First-principles data

Crystal & Space group & Theory & Result \\
\hline
V$_{5}$O$_{4}$(BO$_{3}$)$_{2}$ & P2$_{1}$2$_{1}$2, orthorhombic & r²SCAN+U & electron occupation of the 3d subshell per vanadium atom 3.2; band center ε_3d − E$_{VBM}$ of occupied V states -2.62 eV; electron occupation of the 2p subshell per boron atom 1.0; band center ε_2p − E$_{VBM}$ of occupied B states -7.91 eV; electron occupation of the 2p subshell per oxygen atom 5.0; band center ε_2p − E$_{VBM}$ of occupied O states -5.56 eV \\
LaAl & Pbcm & DFT (r2SCAN) & electron occupation of the 5d subshell per lanthanum atom 2.3; centroid of the occupied La 5d PDOS (E$_{F}$ = 0) -1.65 eV; electron occupation of the 4f subshell per lanthanum atom 0.1; centroid of the occupied La 4f PDOS (E$_{F}$ = 0) -1.07 eV; electron occupation of the 3p subshell per aluminum atom 2.1; centroid of the occupied Al 3p PDOS (E$_{F}$ = 0) -1.99 eV \\
InRhI$_{6}$ & C2, monoclinic & r²SCAN+rVV10 & hole density-of-states effective mass 4.3 m₀; valence-band effective DOS at room temperature 2.2e+20 cm^-3; energy offset between the first and second valence bands 0.14 eV \\
Sr$_{6}$IrIn$_{2}$ & P2$_{1}$/c, monoclinic & DFT (r2SCAN) & magnetization M 0.11 μ_B/atom \\
La$_{2}$Zn$_{15}$Ga$_{2}$ & R$\bar{3}$m, rhombohedral & DFT (r2SCAN) & electron occupation of the 4s subshell per gallium atom 1.4; centroid of the occupied Ga 4s PDOS (E$_{F}$ = 0) -6.83 eV; electron occupation of the 4p subshell per gallium atom 3.1; centroid of the occupied Ga 4p PDOS (E$_{F}$ = 0) -3.90 eV \\
La6CoIn & C2/m & DFT (r2SCAN) & reflectivity for light of wavelength 450 nm 57 %; reflectivity for light of wavelength 550 nm 60 %; reflectivity for light of wavelength 633 nm 63 %; reflectivity for light of wavelength 650 nm 63 % \\
Fe2IrPd & Pmmm & DFT (r2SCAN) & cell volume per atom 13.6 Å³ per atom \\
La$_{3}$Mg$_{2}$Pt$_{3}$In & Amm2, orthorhombic & DFT (r2SCAN) & average Bader volume of La 22.7 Å3; average Bader volume of Mg 7.8 Å3; average Bader volume of Pt 35.2 Å3; average Bader volume of In 24.0 Å3 \\
PuO(CO$_{3}$) & P6$_{3}$/mmc, hexagonal & DFT (r2SCAN) & magnitude of the Pu spin magnetic moment with spin-orbit coupling 3.29 μB \\
Ba$_{2}$MgNiIn$_{6}$ & R$\bar{3}$m, rhombohedral & DFT (r2SCAN) & DOS(E$_{F}$) 0.40 per eV per atom \\
Hf3Cu2Zn7 & R-3m & DFT (r2SCAN) & Fermi-level density of states g(E$_{F}$) in the presence of SOC 0.48 per eV per atom; E$_{coh}$ (SOC) 3.24 eV atom⁻¹ \\
K3BeF5 & I4/mcm & DFT (r2SCAN) & pressure coefficient of the band gap dE_g/dP 148 meV/GPa; calculated V(dE_g/dV) -5.35 eV; calculated direct-gap volume deformation potential a$_{V}$ -5.35 eV; modulus of hydrostatic compression 36.3 GPa \\
Sc$_{2}$HfNbN$_{4}$ & P2/m, monoclinic & DFT (r2SCAN) & ω$_{p}$ 5.64 eV; rms electron group velocity at E$_{F}$ 6.69 ×10⁵ m/s; bulk resistivity × electron mean free path 11.0 ×10⁻¹⁶ Ω m²; lowest Drude plasma frequency 4.94 eV; largest principal plasma frequency 6.22 eV; product of resistivity and electron mean free path along the most favourable axis 9.54 ×10⁻¹⁶ Ω m² \\
SrY$_{2}$Mg$_{3}$ & P4/mmm, tetragonal & DFT (r2SCAN) & ΔH$_{f}$ -0.08 eV atom⁻¹ \\
TaW & Pm-3m & DFT (r2SCAN) & absorption cross section per particle volume (C$_{abs}$/V) for a small sphere immersed in water, 400 to 700 nm 14 μm²/μm³; absorption cross section per particle volume (C$_{abs}$/V) for a small sphere immersed in water, 700 to 1350 nm 4.6 μm²/μm³ \\
Ca4MgGa3 & P4/mmm & DFT (r2SCAN) & bulk resistivity times mean free path along the axis where the product is largest 15.9 ×10⁻¹⁶ Ω m² \\
K$_{3}$NpCl$_{7}$ & Cm, monoclinic & r²SCAN+U & average Bader volume of K 21.6 Å3; average Bader volume of Np 18.5 Å3; average Bader volume of Cl 33.8 Å3 \\
Sr$_{2}$RhSi & R3m, rhombohedral & r²SCAN+rVV10 & unscreened free-electron (Drude) plasma energy 4.19 eV; lowest principal unscreened plasma frequency 1.91 eV; energy of the lowest-lying plasmon 5.14 eV; Q$_{LSP}$ (−ε′/ε″) at 633 nm 0.93; solar absorptance of an opaque sample 42 %; fraction of daylight transmitted by a 10-nm-thick film 53 % \\
NbSnBi & Fddd, orthorhombic & DFT (r2SCAN) & reflectivity for light of wavelength 450 nm 56 %; reflectivity for light of wavelength 550 nm 54 %; reflectivity for light of wavelength 633 nm 55 %; reflectivity for light of wavelength 650 nm 55 % \\
Rh$_{2}$ZnSn & Fm$\bar{3}$m, cubic & DFT (r2SCAN) & rigidity modulus 29.5 GPa; Young's modulus E 84.1 GPa; Poisson's ratio ν 0.43; D$_{calc}$ 10.8 g/cc; modulus of hydrostatic compression 192 GPa; universal anisotropy index (5G_V/G$_{R}$ + K$_{V}$/K$_{R}$ − 6) 48 \\
BaSr$_{2}$TeO$_{6}$ & R$\bar{3}$, rhombohedral & DFT (r2SCAN) & energy above the ground-state hull 97 meV/atom; energy of cohesion 4.96 eV atom⁻¹; D$_{calc}$ 5.50 g/cc; formation energy per atom including spin-orbit coupling -2.456 eV atom⁻¹ \\
SrLa$_{2}$Ni & R3m, rhombohedral & DFT (r2SCAN) & strontium 4d density of states at the Fermi energy per eV per strontium atom 0.71; lanthanum 5d density of states at the Fermi energy per eV per lanthanum atom 1.12; lanthanum 4f density of states at the Fermi energy per eV per lanthanum atom 0.10; nickel 3d density of states at the Fermi energy per eV per nickel atom 0.12 \\
C$_{12}$H$_{18}$Cu$_{4}$I$_{4}$N$_{4}$ & P$\bar{1}$, triclinic & r²SCAN+rVV10 & electron occupation of the 2p subshell per carbon atom 2.8; band center ε_2p − E$_{VBM}$ of occupied C states -6.50 eV; electron occupation of the 5p subshell per iodine atom 5.4; band center ε_5p − E$_{VBM}$ of occupied I states -3.17 eV \\
Sc$_{6}$Pt$_{2}$Ga & Immm, orthorhombic & DFT (r2SCAN) & absorption cross section per particle volume (C$_{abs}$/V) for a small sphere immersed in water, 400 to 700 nm 19 μm²/μm³; absorption cross section per particle volume (C$_{abs}$/V) for a small sphere immersed in water, 700 to 1350 nm 5.0 μm²/μm³ \\